Simulation summary

Cu-site Co in ScAgCuIn (space group F$\bar{4}$3m) (substitution level 1/8) was studied in PBEsol, where its lattice constant a equals 6.505 Å, its average distance from the dopant site to its 8 nearest neighbors equals 2.780 Å and its change in average atomic volume equals -0.393 %.

Br substituting for O (6-fold site) in KNbO3 (space group Amm2) (1 in 18) was studied in r²SCAN, where its lattice constant a equals 3.981 Å, its b-axis lattice constant equals 5.949 Å, its unit-cell parameter c equals 5.905 Å, its ⟨d$_{NN}$⟩ at the dopant site equals 2.671 Å and its change in average atomic volume equals 6.751 %.

P substituting for As in BaPt2As2 (space group I4/mmm) (1 in 10) was studied in r²SCAN, where its lattice constant a equals 4.700 Å, its unit-cell parameter c equals 9.836 Å, its average distance from the dopant site to its 4 nearest neighbors equals 2.420 Å and its change in average atomic volume equals -0.565 %.

Co-site Pt (11-fold site) in CuCo$_2$Sn$_2$ (space group P2/c) (substitution level 1/12) was studied in r²SCAN, where its lattice constant a equals 4.094 Å, its b-axis lattice constant equals 7.196 Å, its unit-cell parameter c equals 5.237 Å, its average distance from the dopant site to its 11 nearest neighbors equals 2.718 Å and its change in average atomic volume equals 1.804 %.